First-principles data

The (100) surface plane of Co1 Ni4 Pd3 (I4/mmm, tetragonal) (t_film = 7.4 Å) was studied in HSE06 (remark: doubtful: it includes the strain energy of another functional's geometry), where its E_surf equals 1.31 J m⁻².
Within PBEsol, the (010) surface of RbCO2 (Pbam) (22.6 Å film) is found to have an E_surf of 1.40 J m⁻².
The (11-20) surface plane of Ge1 Rh2 Si1 Zn4 (P-6m2, hexagonal) (t_film = 6.1 Å) was studied in PBEsol (remark: doubtful: the cells may differ in a second way, such as a distortion that only some of them made, so their differences needn't come from the stated change), where its E_surf equals 1.46 J m⁻².
Within HSE06, the (11-20) surface plane of ordered BaSe0.5Te0.5 (R-3m, rhombohedral) (t_film = 9.5 Å) is found to have an E_surf of 0.54 J m⁻².
Within TM, the (100) surface of ThAsS (P4/nmm) (6.0 Å film) (remark: doubtful: it includes the strain energy of another functional's geometry) is found to have an E_surf of 1.23 J m⁻².
Within r2SCAN, the (010) surface plane of Au2 Ni1 Pd1 Sn6 (P21/c, monoclinic) (t_film = 12.8 Å) is found to have an E_surf of 0.62 J m⁻².
Within PET-OMAD-S (machine-learned potential), the (001) surface of RhPt8Pd2 (C2/m) (17.8 Å film) is found to have an E_surf of 2.02 J m⁻².
Within mBEEF, the (110) surface of Hf3Pd5 (P4/mmm) (12.0 Å film) (remark: doubtful: it includes the strain energy of another functional's geometry) is found to have an E_surf of 1.49 J m⁻².